Formula, System, Theory, Remark, Maximum displacement of a substrate atom due to all N atoms in the supercell [Å], Energy cost of the host-lattice distortion caused by all N atoms in the cell together [eV]
N occupying an interstitial site under the (131) surface of TiSi2 in the C54 structure with mixed Si/Ti termination, "axes a < b < c, the most weakly bound atom of an adsorbed layer of 9.5 N atoms/nm² (7 per cell), with the others left on the surface, most stable site up to 2.15 Å deep", rev-vdW-DF2, "the layer reconstructs the surface, and other reconstructions may be lower", 1.65, 4.69